formula & symmetry & theory & result \\
\hline
Ti$_{3}$ON$_{3}$ & I$\bar{4}$3m & r²SCAN & magnitude of C$_{Q}$(O) 0.684 MHz; max. NQR freq. (O) 0.205 MHz; V$_{zz}$ at the N nucleus -1.13 ×10²¹ V/m²; EFG asymmetry parameter η at the N site 0.03; magnitude of C$_{Q}$(N) 0.558 MHz; max. NQR freq. (N) 0.423 MHz \\
intermetallic ZnGa$_{4}$Al$_{4}$ & I4/mmm & r²SCAN & magnitude of C$_{Q}$(Ga) 7.56 MHz; max. NQR freq. (Ga) 3.85 MHz; V$_{zz}$ at the Al nucleus 0.34 ×10²¹ V/m²; EFG asymmetry parameter η at the Al site 0.83; magnitude of C$_{Q}$(Al) 1.20 MHz; max. NQR freq. (Al) 0.326 MHz \\
intermetallic La$_{2}$Ir$_{2}$Cu & C2/c & r²SCAN & magnitude of C$_{Q}$(Cu) 25.8 MHz; max. NQR freq. (Cu) 13.1 MHz \\
Mn₂Co₂NiIrAl₂ & P4̄m2 & r²SCAN & magnitude of C$_{Q}$(Ni) 0.218 MHz; max. NQR freq. (Ni) 0.109 MHz; V$_{zz}$ at the Al nucleus 0.90 ×10²¹ V/m²; EFG asymmetry parameter η at the Al site 0.77; magnitude of C$_{Q}$(Al) 3.20 MHz; max. NQR freq. (Al) 0.879 MHz \\